Simulation summary

formula & symmetry & method & result & measured \\
\hline
Au-Ga-Al compound Au$_2$Ga$_2$Al & P6$_3$/mmc, hexagonal & DFT-r2SCAN & ω$_p$ 6.89 eV; root-mean-square Fermi velocity 11.5 ×10⁵ m/s; ρλ 12.1 ×10⁻¹⁶ Ω m²; minimum plasma frequency 4.86 eV; highest plasma frequency ω$_p$ in any direction 7.70 eV; ρ × λ (best axis) 9.75 ×10⁻¹⁶ Ω m² & - \\
Hf-Ni-Pd compound HfNiPd$_2$ & P4/mmm, tetragonal & DFT-r2SCAN & interband imaginary permittivity ε″ at 0.5 eV 0.25; interband imaginary permittivity ε″ at 0.75 eV 1.9; interband imaginary permittivity ε″ at 1 eV 8.7; interband imaginary permittivity ε″ at 1.25 eV 13; interband imaginary permittivity ε″ at 1.5 eV 19; interband imaginary permittivity ε″ at 2 eV 50 & - \\
NaPO3 & P-1 & DFT-r2SCAN & hydrostatic pressure coefficient of the energy gap 58.3 meV/GPa; calculated dE_g/d ln V -2.66 eV; calculated volume deformation potential of the minimum direct band gap -2.70 eV; modulus of hydrostatic compression 45.6 GPa & - \\
ordered Mg$_{0.5}$Zn$_{0.5}$F$_2$ & Pnc2, orthorhombic & r2SCAN shifted to the HSE06 gap & index of refraction along a at a wavelength of 589 nm 1.45; index of refraction along b at a wavelength of 589 nm 1.44; refractive index at 589 nm for light polarized along c 1.45 & Mg0.5Zn0.5F2 (phase not stated): refractive index = 1.4 (single crystal, at 589 nm, in the basal plane), refractive index = 1.41 (single crystal, at 589 nm, along c) \\